Computed values

| Formula | Space group | Case | Method | Result | measured |
|---|---|---|---|---|---|
| triclinic Cr8AlY7Te8O48 | P-1 | - | r2SCAN+U | E_f -2.35 eV per atom | - |
| cubic FeMn2Si | F-43m | - | r2SCAN meta-GGA | formation energy of the most stable exchange antisite pair 0.01 eV | - |
| trigonal Pt2As2N | P-3m1 | - | r2SCAN meta-GGA | volume 18.0 A^3/atom | - |
| TiTa2Se4 | C2/m | - | GGA-PBEsol | shear modulus 58 GPa; modulus of elasticity in tension 145 GPa | - |
| monoclinic In2K2Te3 | C2/m | - | HSE06 hybrid DFT | calculated energy gap 1.63 eV | - |
| Li2ZnSnTe4 | I-42m | - | r2SCAN+rVV10 | incompressibility 31 GPa | - |
| monoclinic BiS2(311) slab | C2/m | - | r2SCAN+rVV10 | surface energy 0.49 J m⁻² | - |
| rhombohedral In4CdSb4Se | R3m | - | HSE06 hybrid DFT | calculated minimum vertical gap between the valence and conduction bands 0.32 eV | - |
| hexagonal MnScSi(21-31) slab | P-62m | - | r2SCAN meta-GGA | surface energy 1.72 J m⁻² | - |
| rhombohedral Zr3N2 | R-3c | - | GGA-PBEsol | E_f -1.58 eV per atom | - |
| PbFCl-type LaSeF(001) slab | P4/nmm | - | r2SCAN meta-GGA | valence band maximum below the vacuum level 6.41 eV | - |
| Ho5NiBi2 | Pnma | - | r2SCAN+rVV10 | volume 26.5 A^3/atom | - |
| In4SbTe3 | I4/mmm | (100) surface | r2SCAN meta-GGA | adsorption energy of the undissociated H2O molecule with the r²SCAN meta-GGA -0.36 eV | - |
| Ti2TaTl | Cmcm | - | r2SCAN meta-GGA | total magnetic moment per atom 0.00 Bohr magnetons per atom | - |
| B2 TiRu | Pm-3m | - | r2SCAN meta-GGA | calculated energy gap 0.00 eV | band gap = 0 eV (B2, a metal, no gap) |
| β-Ta2H | - | - | r2SCAN meta-GGA | E_f -0.19 eV per atom | Ta2H (phase not stated): formation enthalpy = -32.6 kJ/mol (single crystal, 298 K) |